Computed values

compound, system, theory, remark, "Franck–Condon level for the -1 → -2 charge change, measured up from the VBM of orthorhombic HfO2 [eV]", "reorganization energy in the final charge state, q = -1 → -2 [eV]", "Franck–Condon level for the -2 → -1 charge change, measured up from the VBM of orthorhombic HfO2 [eV]", "reorganization energy in the final charge state, q = -2 → -1 [eV]", "1D configuration coordinate offset ΔQ, charge states -1/-2 [amu^½ Å]"
V_O near the orthorhombic HfO2(100)/amorphous SiO2 interface, "0.3 Å into the orthorhombic HfO2 from interface 1, at a site bonded to 2 Hf + 1 Si", HSE06, one site in one model; this method missed its lab check, 6.06, 0.93, 4.13, 1.00, 3.0